Calculated properties

Al<sub>4</sub>Ir<sub>15</sub> [P4/mmm, no. 123]
functional: PBEsol
formation enthalpy: -0.15 eV atom⁻¹